According to r²SCAN+rVV10 with HSE06 band edges, a film of TaC(100) (Fm-3m) on AlAs(110) (F-43m) (remark: this method failed a lab check: a barrier's change between two metals on one substrate) has an Ec − EF at the interface of 1.05 eV and an EF − Ev at the interface of 0.935 eV.